Simulation summary

Ag1 Al3 As2 Te2 (P-4m2), I dopant on a Te site, 1 out of 8; r²SCAN; a-axis length 4.166 Å; c-axis lattice parameter 12.39 Å; ⟨d⟩ from the doped site to its 4 NNs 3.031 Å; change in average atomic volume 1.038 %